Q: What does r²SCAN give for fluorine incorporated in place of oxygen in an amorphous oxide of In, Ga and Zn in the atomic ratio 1:3:2 (O site originally coordinated by Ga (1.84 Å), Zn (1.89 Å) and In (2.16 Å), E<sub>F</sub> at the CBM, referenced to ½F<sub>2</sub> and ½O<sub>2</sub>) (remark: a learned potential made the glass; not checked against measurements; one site in one model; may include the glass's own relaxation)?
A: The formation energy (charge +1) is -0.85 eV.

Q: What does rev-vdW-DF2 give for adsorbed RhH on Rh(111) (remark: this method missed its lab check)?
A: The formation energy (against Rh(s) and H2(g)) is 0.99 eV.

Q: What does HISS give for oxygen interstitial defect in amorphous In-Ga-Zn oxide of metal composition In:Ga:Zn = 4:1:1 (at a site where it rests at charge 0 as a peroxide ion, with O bonded to Ga at 1.89 Å, In at 2.26 Å, and O bonded to Zn at 1.98 Å, In at 2.21 Å, Ga at 2.21 Å, Fermi level at the conduction band minimum, against ½O2) (remark: a learned potential made the glass; not checked against measurements, and a related check on crystals missed; one site in one model)?
A: The formation energy (charge 0) is 1.07 eV.

Q: What does r²SCAN give for a near-interface H interstitial at coherently strained Al<sub>0.25</sub>Ga<sub>0.75</sub>N on GaN(0001) (2.7 Å into the GaN from interface 1, the Ga face, (0001), of GaN against Al0.25Ga0.75N, bonded to 1 N at charge +1, bonded to 3 Ga at charge -1, Fermi level at the VBM of GaN, against H2 molecules) (remark: one site in one model; its depth differs with its charge; not checked against measurements)?
A: The formation energy (charge +1) is -0.11 eV.

Task: estimate the HSE06 (relaxed in HSE06) result for chlorine substituting for oxygen in amorphous indium zinc oxide with In:Zn = 1:2 (O site, d(O–Zn) = 1.87, 1.89 Å and d(O–In) = 2.13 Å in the pristine structure, E<sub>F</sub> = E<sub>CBM</sub>, chemical potentials from ½Cl<sub>2</sub> and ½O<sub>2</sub>) (remark: a learned potential made the glass; not checked against measurements; one site in one model; includes a lasting rearrangement of the glass).
Answer: formation energy (charge -1) 2.61 eV

Q: What does r2SCAN+rVV10//rev-vdW-DF2 give for RhCl2 adsorbed on Al/Rh-terminated RhAl(110) (remark: the same calculation in rev-vdW-DF2 missed its lab check)?
A: The formation energy (against Rh(s), HCl(g) and H2(g)) is -1.85 eV.

Q: What does r2SCAN+rVV10//rev-vdW-DF2 give for SiICH<sub>2</sub>CHCH<sub>2</sub> on Co/Si-terminated CoSi<sub>2</sub>(110) (remark: the same calculation in rev-vdW-DF2 missed its lab check; the surface itself rearranges)?
A: The formation energy (against CH4(g), SiH4(g), HI(g) and H2(g)) is 0.47 eV.

Task: estimate the rev-vdW-DF2 result for CH<sub>3</sub>C(C)C(CH<sub>2</sub>)CH<sub>2</sub> surface species on a RuAl(100) slab with aluminum termination (remark: this method missed its lab check).
Answer: formation energy (against CH4(g) and H2(g)) 6.15 eV

Task: estimate the RPBE//rev-vdW-DF2 result for CH<sub>3</sub>CH<sub>2</sub>CH<sub>2</sub> surface species on a TaSi<sub>2</sub>(10-12) slab with silicon termination (remark: the same calculation in rev-vdW-DF2 missed its lab check).
Answer: formation energy (against CH4(g) and H2(g)) 2.13 eV

Task: estimate the HISS result for F on O's site in amorphous InGaZnO4 of low density (5.24 g/cm³) (at an O site originally bonded to Ga at 1.81 Å, Ga at 1.85 Å, Zn at 2.01 Å, Fermi level at the conduction band minimum, against ½F2 and ½O2) (remark: a learned potential made the glass; not checked against measurements; one site in one model; may include the glass's own relaxation).
Answer: formation energy (charge +1) 0.10 eV

Task: estimate the HISS result for a Si vacancy near the interface of SiO2 on 4H-SiC(11-20) (0.7 Å into the 4H-SiC from interface 2, at a site bonded to 3 C + 1 O, Fermi level at the VBM of 4H-SiC, against Si) (remark: one site in one model; the defect moves or rebonds away from this site; not checked against measurements).
Answer: formation energy (charge 0) 5.19 eV

Q: What does RPBE//rev-vdW-DF2 give for adsorbed N(CH<sub>3</sub>)<sub>2</sub> on NiAl(110) (mixed Al/Ni termination, O precoverage 6.4 nm⁻²) (slab area 0.94 × 10⁻¹⁴ cm² per cell) (remark: the same calculation in rev-vdW-DF2 missed its lab check on clean surfaces; the search may have missed a lower arrangement of the layer)?
A: The formation energy (against CH4(g), NH3(g) and H2(g)) is 2.36 eV and the change in adsorption energy from the clean surface (positive if weaker) is -0.25 eV.